Simulation summary

According to PBE0-D3(BJ) on r2SCAN+rVV10 geometries, the reaction Si-N + HBr → Si-Br + H-N of one molecule with one Si-N bond in hydrogenated silicon-rich silicon nitride (SRN, a-SiN:H, H atomic fraction 13%) represented by Si52N56H16 (at one 1.73 Å bond picked as typical, with the attacked Si bonded to 1 H and 3 N, and the leaving N to 1 H and 2 Si at angles of 107° and 149° to the bond) (remark: the same calculation in r2SCAN+rVV10 missed its lab check on reaction energies; the glass is a bond-switching model; the molecule falls apart with no barrier; the attacked bond doesn't fully break) has an energy of reaction from the separated gas molecule and glass, negative when energetically favored of -0.31 eV.
At the rev-vdW-DF2 level, the dissociation of adsorbed SiBr2CH3 into adsorbed CH3 and SiBr2 on Si-terminated ZrSi2(021) (lattice parameters c < a < b) (remark: not checked against measurements) shows an energy of reaction with all species adsorbed separately of -0.29 eV.
At the RPBE//rev-vdW-DF2 level, the reaction CH3CCCCH2* → CH3CC* + CH2C* on Al/Rh-terminated RhAl(110) precovered with 4.9 AlCl per nm² (slab area 1.01 × 10⁻¹⁴ cm² per cell) (remark: not checked against measurements; an adsorbed state may be short-lived) shows an energy of reaction with all species adsorbed separately of -0.02 eV.
At the r2SCAN+rVV10//rev-vdW-DF2 level, the reaction Ni(tmeda)Cl2* + AlI2* → Ni(tmeda)Cl* + AlClI2* on Al-terminated NiAl(100) (tmeda: tetramethylethylenediamine) (remark: this method puts whole depositions too far uphill; an adsorbate has partly split) shows an energy of reaction with all species adsorbed separately of -0.26 eV.
At the rev-vdW-DF2 level, the surface reaction SiH3CH3(ad) → SiH2CH3(ad) + H(ad) on the Si termination of tetragonal WSi2(112) in the presence of preadsorbed Si (14.5 atoms per nm²) (slab area 1.24 × 10⁻¹⁴ cm² per cell) (remark: not checked against measurements; the surface itself rearranges; the layer rearranges into a lower form than its reference; an adsorbed state may be short-lived; the search may have missed a lower arrangement of the layer) shows an energy of reaction with all species adsorbed separately of -1.10 eV.
According to rev-vdW-DF2, the reaction Hf(N(CH3)2)3(NH)* + H* → Hf(N(CH3)2)2(NH)* + HN(CH3)2* on Hf/N-terminated HfN(100) (remark: this method puts whole depositions too far uphill) has an energy of reaction with all species adsorbed separately of 0.92 eV.
According to HSE06-D3(BJ)//r2SCAN+rVV10, the reaction GeCl3* + H* → GeCl2* + HCl(g) (elimination from an adsorbed fragment; the group's Cl leaves with the other site's H) at neighbouring atoms of two dimers in one row (Ge-GeCl3 and Ge-H) on otherwise H-covered Ge(001)-2×1 (2.56 nm² cell) (remark: not checked against measurements; the path's product lies well above the lowest) has a ΔE to the non-interacting products (reaction energy) of 2.37 eV, a reaction energy with products still adsorbed of 2.06 eV and a desorption energy of the gas-phase product of 0.30 eV.
At the rev-vdW-DF2//r2SCAN+rVV10 level, the etch step (*Ge)(*Si)SiCl2 + Cl(g) → (*Ge)SiCl3 + *Si• (Cl• breaking the Si-Si back bond; once the site has reacted with 1 Cl2; Ge in place of one of the site's Si neighbours) on Cl/Si(100)-(2×1) with Cl-Si-Si-Cl dimers (simulation box with 1.18 nm² in-plane area) (remark: not checked against measurements; includes the strain of a crowded layer; other bonds change too; without the halogen atom's spin-orbit coupling) shows a relative energy of the product (separated reactants = 0) of -2.03 eV.
According to r2SCAN+rVV10//rev-vdW-DF2, the reaction cyclo[CH(SiH3)CHCHCHCH]* → cyclo[CH(SiH2)CHCHCHCH]* + H* on Si-terminated HfSi(210) (axes b < c < a) (remark: not checked against measurements) has an energy of reaction with all species adsorbed separately of 0.18 eV.
At the RPBE//rev-vdW-DF2 level, the reaction BH2N(C(CH3)(NCH3))(CH3)* → Me-amd* + BH2* on Co(0001) (Me-amd: N,N'-dimethylacetamidinate) (remark: not checked against measurements; a lower, chelated state may have been missed) shows an energy of reaction with all species adsorbed separately of 0.68 eV.
At the rev-vdW-DF2 level, the reaction CH2CH(CH)O* + O* → CHCH(CH)O* + OH* on Rh(100) (remark: not checked against measurements) shows an energy of reaction with all species adsorbed separately of 0.06 eV.
According to r2SCAN+rVV10//rev-vdW-DF2, the reaction of Ru(CH3CH(CH2)CH3)F4* with H* to form RuF4* and CH3CH(CH3)CH3* on Al/Ru-terminated RuAl(110) (remark: this method puts whole depositions too far uphill; the energy of spin polarization is rev-vdW-DF2's; the slab's lower magnetic state isn't used) has an energy of reaction with all species adsorbed separately of -0.19 eV.
At the rev-vdW-DF2 level, Al(CH3CH(CH2)CH3)2* + CuCl* → Al(CH3CH(CH2)CH3)2Cl* + Cu* on the Al/Cu-terminated (101) surface of θ-CuAl2 (remark: this method puts whole depositions too far uphill) shows an energy of reaction with all species adsorbed separately of -0.19 eV.
According to rev-vdW-DF2, CH3C(CH)O* dissociation into CH3CO* and CH* on Pt(111) (remark: not checked against measurements) has an energy of reaction with all species adsorbed separately of -0.58 eV.
According to r2SCAN+rVV10, the reaction Hf-O + HBr → Hf-Br + H-O of one molecule with one Hf-O bond in HfSiO4 in the amorphous state (for one 2.11 Å Hf–O linkage taken as typical, its attacked Hf having 6 bonds to O and its outgoing O having 1 to Si and 2 to Hf, at 92° and 135° to the linkage) (remark: this method missed its lab check on reaction energies; a learned potential made the glass; other bonds change too; the search is unsure in glasses with a metal; the attacked bond doesn't fully break) has an energy of reaction from the separated gas molecule and glass, negative when energetically favored of 1.12 eV.
At the r2SCAN+rVV10//rev-vdW-DF2 level, SiH4* decomposition to SiH3* and H* on the (111) face of iridium carrying 1.9 acetylacetonate groups per square nanometer (1.61 nm² cell, acac: acetylacetonate) (remark: not checked against measurements; an adsorbed state may be short-lived; it may split as it lands; a bond is so stretched that an adsorbate may be little more than its pieces) shows an energy of reaction with all species adsorbed separately of -2.69 eV.